{"compound": "CaRhPdAl5", "space_group": "Imm2", "method": "DFT-r2SCAN", "absorption cross section per unit volume of a small sphere in water from 400 to 700 nm [μm²/μm³]": 21, "absorption cross section per unit volume of a small sphere in water from 700 to 1350 nm [μm²/μm³]": 4.7}